LDA (VWN) run on MnRhPdGa (F-43m) finished: net magnetization = 1.08 μ_B/atom
HSE06 run on Cu3AgPb2Te6 (P1), +1.5% uniaxial strain along [001] finished: cell volume per atom = 31.2 Å³ per atom